Computed values

formula & system & theory & remark & result \\
\hline
adsorbate-free Cu(111) & Br atom (bonded to Al, and to 3 Cu of the surface) of intact adsorbed AlBr3, adsorption density 1.14 nm⁻² & r²SCAN on r²SCAN+rVV10 geometries & - & Br Bader charge (ground state) -0.60 e; Bader atomic charge q(Br) in the core-hole final state, hole charge counted -0.06 e; adsorbate Bader electron gain in the core-hole state (overstates charge transfer) 0.60 \\
4H-silicon carbide & P-H pair (P(C)–H(i)), 4H polytype, charge +1, spin 1/2, on the hexagonal site of C, about Cs symmetry, nucleus: C with 4 Si at 1.86 to 1.90 Å, 4.8 Å from the atom with the most spin & PBEsol on HSE06 geometries & this charge is never the stable one & isotropic ¹³C hyperfine coupling constant 12.1 MHz; ¹³C anisotropic hyperfine parameter b (A∥ = a + 2b) 2.82 MHz; N↑ − N↓ in the atom's Voronoi cell 0.029 electrons \\